| crystal | space group | theory | average Bader volume of Ra [Å³] | average Bader volume of O [Å³] | average Bader volume of H [Å³] | average Bader volume of Br [Å³] |
|---|---|---|---|---|---|---|
| Ra(OH)Br | Pnma | r²SCAN | 30.7 | 18.7 | 3.4 | 41.5 |